Crystal	Space group	Functional	Remark	Computed absorption edge offset above Eg [eV]	Energy at which direct absorption first reaches 10 per micrometre [eV]	α at 589 nm (direct transitions only) [per μm]	Maximum theoretical PV efficiency for a 0.5-micrometer-thick absorber (direct absorption only) [%]
In1 S1	R3m, rhombohedral	r²SCAN+rVV10 shifted to the HSE06 gap	-	0.08	3.46	2.1	24.9
Br1 N2 Pu1 Sm1	P2₁/m, monoclinic	r²SCAN shifted to the HSE06 gap	4f levels left out	0.14	1.84	23	24.4
C12H12Cl4N2O2Pu	P-1	r²SCAN+rVV10 shifted to the HSE06 gap	-	0.50	3.47	0.00	5.3
Ge2 La6 S14 V1	P3, trigonal	r²SCAN shifted to the HSE06 gap	-	0.22	4.06	0.00	11.6